NbSi6C7 (R3m), +2% biaxial strain in the (0001) plane, other dimensions held
functional: GFN1-xTB (tight binding)
density of states within about 0.4 eV of the Fermi energy: 0.240 states/eV per atom

NbW2MoSe8 (P-6m2)
functional: PBE
density of states within about 0.4 eV of the Fermi energy: 0.217 states/eV per atom

In3Cu5O4 (Cm), -2% biaxial strain in the (010) plane
functional: PBEsol
remark: doubtful: the average over energy may be far from the value at the Fermi level itself, and can even change the other way
density of states within about 0.4 eV of the Fermi energy: 0.197 states/eV per atom

AuCu5Sn6 (P-3m1), +0.75% uniaxial strain along [0001]
functional: AM05
density of states within about 0.4 eV of the Fermi energy: 0.320 states/eV per atom
energy relative to the unstrained structure: 0.486 meV atom⁻¹
longitudinal stress in uniaxial tension (+) or compression (−): 1.033 GPa

PtPb4 (Ccce), on the lattice of PtSn4
functional: LDA
remark: doubtful
density of states within about 0.4 eV of the Fermi energy: 0.358 states/eV per atom

Ti3V2Si3 (P63/mcm), +3% biaxial strain in the (10-10) plane, other dimensions held
functional: PBE
density of states within about 0.4 eV of the Fermi energy: 0.747 states/eV per atom
energy relative to the unstrained structure: 27.17 meV atom⁻¹
mean in-plane normal stress in the tension-positive convention: 9.635 GPa

AlB2P3 (Cmc21), at 16 GPa
functional: LDA
density of states within about 0.4 eV of the Fermi energy: 0.064 states/eV per atom

Sn2CGe (Cm)
functional: PBE
density of states within about 0.4 eV of the Fermi energy: 0.136 states/eV per atom

Ag2Cu7Sn3 (P3m1)
functional: r2SCAN
density of states within about 0.4 eV of the Fermi energy: 0.217 states/eV per atom

TaMo (I41/amd)
functional: PBEsol
density of states within about 0.4 eV of the Fermi energy: 0.785 states/eV per atom
ΔE relative to the Cmmm configuration: 5.629 meV atom⁻¹

Nb2Re2S3Se5 (P3m1)
functional: PBE+D3(BJ)
density of states within about 0.4 eV of the Fermi energy: 0.767 states/eV per atom

TaZr5C4Si2 (P-3m1), on the lattice of TaTi5C4Si2
functional: PBE
density of states within about 0.4 eV of the Fermi energy: 0.254 states/eV per atom